First-principles data

With HSE06 hybrid DFT, we obtain for a nearest-neighbor Mn_Ga–S_N pair in GaN (charge +1, spin 2, about Cs symmetry, nucleus: Mn with 3 N at 1.90 to 1.97 Å and 1 S at 2.34 Å, part of the defect and with the most spin) (remark: transition-metal guests' couplings missed their lab check; the orbital term is left out, and may be large) a principal ⁵⁵Mn hyperfine value (smallest in size) of -17.3 MHz, a principal ⁵⁵Mn hyperfine value (middle in size) of -62.2 MHz, a principal ⁵⁵Mn hyperfine value (largest in size) of -90.5 MHz and a core-polarization part of the isotropic ⁵⁵Mn hyperfine coupling of -231 MHz.